First-principles data

ωB97X-D3(BJ) run on homogeneous gas-phase protolytic reaction between WOCl₄ and HI producing WOCl₃I and HCl finished: newly formed W–I bond distance in product 1 = 2.62 angstrom, W–I Mayer bond order in the first product (new bond) = 1.12, first product's Hirshfeld charge on tungsten = 0.63 e, new H–Cl bond length in the second product = 1.28 angstrom, H–Cl Mayer bond order in the second product (new bond) = 0.99
ωB97X-D3(BJ) run on metathesis reaction WCl₆ + AlI₃ → WCl₅I + AlClI₂ in the gas phase finished: newly formed W–I bond distance in product 1 = 2.61 angstrom, W–I Mayer bond order in the first product (new bond) = 1.24, first product's Hirshfeld charge on tungsten = 0.53 e
ωB97X-D3(BJ) run on gaseous WI⁻, quintet, anion of: tungsten monoiodide (remark: a ground state's spin is unsure) finished: W–I interatomic distance = 2.689 angstrom